According to r2SCAN+D3(BJ), CdZn5OTe5 [P3m1] (remark: doubtful: the gap is so narrow that the bands may be inverted) has a CBM effective mass of 0.11 m0.

At the DFT (PBE) level, ordered Zr0.5Ti0.5O2 [P2/c] (+2% biaxial (010) strain at constant perpendicular cell length) shows a CBM effective mass of 0.79 m0.

At the PBE+D3(BJ) level, Al2InGa3As6 [P31m] (+0.8% biaxial strain parallel to (0001)) shows a CBM effective mass of 0.04 m0.

According to DFT (PBEsol), Ba2HfZrO6 [Fm-3m] (-2% biaxial strain parallel to (001)) has a CBM effective mass of 0.45 m0.

At the TPSS level, wurtzite magnesium oxide [P6_3mc] (constrained to the ZnO lattice) shows a CBM effective mass of 0.34 m0.

According to DFT (r2SCAN), ordered NiCl1.5Br0.5 [C2/m] (+3% biaxial strain parallel to (001)) (remark: doubtful) has a CBM effective mass of 1.53 m0.

At the DFT (PBE) level, In2GaAl3P6 [P3m1] shows a CBM effective mass of 0.15 m0.

At the TASK level, GaAlP2 [P-4m2] (+1% biaxial strain in the (001) plane) (remark: doubtful) shows a CBM effective mass of 0.30 m0.

According to DFT (PBEsol), titanium dioxide (TiO2) [Fd-3m] (-2.25% biaxial strain parallel to (110)) has a CBM effective mass of 0.92 m0. In experiments on unstrained TiO2 (anatase, I41/amd), the electron mass is 1 m_e (single crystal).

According to DFT (LDA), ordered AlSe0.75S0.25 [P3m1] has a CBM effective mass of 0.47 m0.

According to DFT (PBE), Ga5P3As2 [R3m] (+1.2% biaxial strain in the (0001) plane) has a CBM effective mass of 0.06 m0.

According to rVV10+U, ordered Hf0.75Ti0.25O2 [I-42m] has a CBM effective mass of 3.65 m0.

According to DFT (PBE), zinc-blende CdS [F-43m] (at 4 GPa) has a CBM effective mass of 0.13 m0. Experiment gives CdS (P63mc) at ambient pressure an electron mass of 0.2 m_e (300 K).

At the DFT (PBEsol) level, ordered Mg0.2Zn0.8O [I-4m2] shows a CBM effective mass of 0.18 m0.

According to DFT (PBE), CdMg4S4Te [R3m] has a CBM effective mass of 0.22 m0.

At the DFT (PBE) level, berlinite (AlPO4) [P3121] (at 10 GPa) shows a CBM effective mass of 0.47 m0.

According to DFT (LDA), wurtzite-derived magnesium germanium nitride (-1% biaxial strain parallel to (001)) has a CBM effective mass of 0.27 m0.

At the LDA (VWN) level, NaAgBr2 [P3m1] shows a CBM effective mass of 0.26 m0.

According to DFT (PBE), Pb2Zn3S4Se [R3m] has a CBM effective mass of 0.87 m0.

At the revTPSS level, Sc3TaO7 [C222_1] (-1% biaxial strain parallel to (001)) shows a CBM effective mass of 1.37 m0.

According to DFT (PBEsol), ordered Ge0.5Si0.5O2 [I-4] (-2.4% biaxial strain parallel to (110)) has a CBM effective mass of 0.54 m0.

At the DFT (r2SCAN) level, Al2ZrO5 [Cmcm] (+1.12% shear deformation between [100] and [001]) shows a CBM effective mass of 1.50 m0.

At the DFT (r2SCAN) level, BaTiV2O8 [I-4m2] shows a CBM effective mass of 1.19 m0.

At the DFT (PBE) level, Au2AsPO8 [C2] shows a CBM effective mass of 3.00 m0.

According to DFT (r2SCAN), Cd4SSe2Te [Pm] (+2% biaxial (001) strain at constant perpendicular cell length) has a CBM effective mass of 0.10 m0.

At the DFT (PBEsol) level, Cd6S5Se [P3m1] shows a CBM effective mass of 0.10 m0.

According to optB88-vdW, ordered Cd0.75Zn0.25S [Cm] (+1.2% axial strain in the [100] direction) has a CBM effective mass of 0.13 m0.

According to DFT (LDA), rubidium dichromate (Rb2Cr2O7) [C2/c] (+3% axial strain in the [010] direction) (remark: doubtful) has a CBM effective mass of 6.47 m0.

At the DFT (PBE) level, SnGeSi2O8 [P2/m] shows a CBM effective mass of 0.28 m0.

At the DFT (PBE) level, HfPtS4 [P2/m] shows a CBM effective mass of 0.44 m0.

At the DFT (r2SCAN) level, SnSiO4 [P-3m1] shows a CBM effective mass of 0.47 m0.

At the PBE+D4 level, Sb4S2TeSeI4 [Pm] (+3.6% shear deformation between [010] and [100]) shows a CBM effective mass of 0.31 m0.